DFT results

At the RPBE ΔSCF on r2SCAN+rVV10 geometries level, a surface Si atom (bonded to Si and 3 Ti, and to N of the adsorbate; 0.1 Å above the adsorbate-free surface's top heavy atom) beside intact adsorbed SiH2(NHtBu)2 on bare C54-TiSi2(001) (coverage 0.64 per nm²) (remark: its lab check passed, but had no case like this; the thin slab distorts; the surface is metastable, as it has a lower form; at best metastable, as a reacted form is lower) shows a Si 2p3/2 core-level binding energy (CLBE, Fermi-level reference, aligned to one measured peak) of 99.63 eV and a Si 2p3/2 core-level shift with respect to the substrate line of 0.56 eV. According to RPBE//rev-vdW-DF2, CH3CH(CH3)OH adsorbed on Ru(0001) precovered with 2.9 tmm per nm² (1.02 nm² cell, tmm: trimethylenemethane) (remark: the same calculation in rev-vdW-DF2 missed its lab check on clean surfaces; it binds differently on the clean surface) has a shift in adsorption energy vs. the clean surface (positive if weaker) of 0.13 eV.